Simulation summary

Calculations on La2Ni3RuSi4 (space group No. 115) with r2SCAN yield a bulk elastic modulus of 134 GPa. With r2SCAN, we obtain for PdSiSb (space group No. 14) a bulk elastic modulus of 110 GPa. With r2SCAN, we obtain for VP3 (space group No. 44) a bulk elastic modulus of 130 GPa. Calculations on Mg3RhSn3 (space group No. 194) with r2SCAN yield a bulk elastic modulus of 60 GPa. With r2SCAN, we obtain for BaScS2F (space group P4/mmm) a bulk elastic modulus of 76 GPa. With r2SCAN, we obtain for Y4NiSeS2 (space group P2/m) a bulk elastic modulus of 80 GPa. With r2SCAN, we obtain for YZr2Co3 (space group No. 123) a bulk elastic modulus of 114 GPa. With r2SCAN, we obtain for Zr2BiP (space group R3m) a bulk elastic modulus of 112 GPa. With r2SCAN, we obtain for Cr3FePd12 (space group P4/mmm) a bulk elastic modulus of 171 GPa. Calculations on Y7Pt3 (space group No. 186) with r2SCAN yield a bulk elastic modulus of 63 GPa. Calculations on MnF3 (space group No. 15) with r2SCAN+U yield a bulk elastic modulus of 26 GPa. Calculations on TlNbV2O8 (space group No. 62) with r2SCAN yield a bulk elastic modulus of 28 GPa. With r2SCAN+rVV10, we obtain for C7H4S3 (space group No. 15) a bulk elastic modulus of 13 GPa. With r2SCAN, we obtain for La4RhPd3 (space group Pmm2) a bulk elastic modulus of 73 GPa. With r2SCAN, we obtain for YPtGa2 (space group No. 63) a bulk elastic modulus of 117 GPa. Calculations on Ca3FeScSi3O12 (space group Ia-3) with r2SCAN+U yield a bulk elastic modulus of 149 GPa. Calculations on YRu2IrC (space group P4/mmm) with r2SCAN yield a bulk elastic modulus of 241 GPa. Calculations on Zr3Ti2Sn3 (space group P63/mcm) with r2SCAN yield a bulk elastic modulus of 116 GPa. With r2SCAN, we obtain for La2Ta3O8S2 (space group No. 58) a bulk elastic modulus of 149 GPa. Calculations on ScAg5 (space group No. 189) with r2SCAN yield a bulk elastic modulus of 99 GPa. Calculations on RbLiMoO4 (space group No. 9) with r2SCAN yield a bulk elastic modulus of 24 GPa. Calculations on Zr3Sn2S8 (space group No. 12) with r2SCAN+rVV10 yield a bulk elastic modulus of 51 GPa. Calculations on HfZnAl (space group No. 187) with r2SCAN yield a bulk elastic modulus of 124 GPa. Calculations on VNi5Cu2 (space group No. 139) with r2SCAN yield a bulk elastic modulus of 213 GPa.